Calculated properties

[PET-OMat-S (machine-learned potential)] W2Re2S4TeSe3 [Pm] (remark: doubtful: it includes the strain energy of another functional's geometry): enthalpy of mixing ΔH_mix from the Pm end members WReS₂Se₂ and WReS₂Te₂ = 3.021 meV per atom